First-principles data

## L12 YAl3 (210) (Pm-3m, No. 221)
DFT (r2SCAN) results
surface energy: 1.17 J/m²

## Ta3Re2 (110) (I4/mmm, No. 139)
DFT (r2SCAN) results
surface energy: 3.29 J/m²

## Co2AgTe (01-11) (P-3m1, No. 164)
DFT (r2SCAN) results
remark: perhaps lowered by a distortion
surface energy: 0.32 J/m²

## KMoO3 (Cmmm), (121) surface
DFT (r2SCAN) results
surface energy: 0.36 J/m²

## LiZn5Ti12O30 (201) (Cm, No. 8)
DFT (r2SCAN) results
remark: may be polar
surface energy: 0.95 J/m²

## Cs2Cd3S4 (131) (Ccce, No. 68)
r2SCAN+rVV10 results
surface energy: 0.47 J/m²

## Mg2CoN2 (001) (Cmme, No. 67)
r2SCAN+rVV10 results
surface energy: 1.02 J/m²

## LiCuAl (301) (Imma, No. 74)
DFT (r2SCAN) results
surface energy: 1.15 J/m²

## V2Ru (I4/mmm), (103) surface
DFT (r2SCAN) results
surface energy: 2.99 J/m²

## Cs2TlBiO3 (P213), (110) surface
DFT (r2SCAN) results
surface energy: 0.23 J/m²

## Cu2Ta4O11 (11-1) (C2/c, No. 15)
DFT (r2SCAN) results
surface energy: 1.15 J/m²

## L10 MnGa (P4/mmm), (101) surface
DFT (r2SCAN) results
surface energy: 1.14 J/m²

## CaCu5V2O12 (10-1) (P2, No. 3)
DFT (r2SCAN) results
surface energy: 0.73 J/m²

## Sc15VReRu8Pt7 (11-23) (R3m, No. 160)
DFT-PBEsol results
surface energy: 2.18 J/m²

## Er3WN3 (110) (P4/nmm, No. 129)
DFT (r2SCAN) results
surface energy: 1.55 J/m²

## Ba16TiOsW6O40 (010) (Cm, No. 8)
DFT (r2SCAN) results
surface energy: 1.10 J/m²

## purple plague (AuAl2) (Fm-3m), (100) surface
DFT (r2SCAN) results
surface energy: 1.58 J/m²

## Sc3Pt (P63/mmc), (10-10) surface
DFT (r2SCAN) results
remark: perhaps lowered by a distortion
surface energy: 1.23 J/m²

## GdAg12Cd11Ga12AsTe35 (010) (Cm, No. 8)
r2SCAN+rVV10 results
surface energy: 0.34 J/m²

## ordered TlBr0.25Cl0.75 (110) (Im-3m, No. 229)
r2SCAN+rVV10 results
surface energy: 0.29 J/m²

## CuMg3AlTe5 (111) (C222, No. 21)
r2SCAN+rVV10 results
remark: may be polar
surface energy: 0.54 J/m²

## W2Co3Si (10-12) (P63/mmc, No. 194), NSP calculation
DFT-PBEsol results
surface energy: 3.40 J/m²

## La4Si4O13 (100) (P-1, No. 2)
DFT (r2SCAN) results
surface energy: 0.76 J/m²

## Sr6Ca2As2Te5 (0001) (R-3m, No. 166)
r2SCAN+rVV10 results
surface energy: 0.62 J/m²

## RuOsTe4 (10-1) (P2/m, No. 10)
r2SCAN+rVV10 results
remark: may be polar
surface energy: 1.34 J/m²

## Na2Zn3O2Se2 (001) (C2/c, No. 15)
DFT (r2SCAN) results
surface energy: 0.44 J/m²

## K6Cu3MnTa2Se4S8 (012) (Fddd, No. 70)
DFT (r2SCAN) results
surface energy: 0.20 J/m²

## GaAl2Sb3 (010) (Cc, No. 9)
r2SCAN+rVV10 results
surface energy: 0.71 J/m²

## Cr9Si2O15(CH3)2(BO3) (P-3, No. 147), (0001) slab
r2SCAN+U+rVV10 results
surface energy: 0.18 J/m²

## Mg3Pt17Ga4 (100) (Pmmm, No. 47)
DFT (r2SCAN) results
surface energy: 1.74 J/m²

## Ti5Ga2 (112) (P21/m, No. 11)
DFT-PBEsol results
surface energy: 2.03 J/m²

## Mg4MnTaN6 (100) (Cm, No. 8)
DFT (r2SCAN) results
remark: may be polar
surface energy: 1.62 J/m²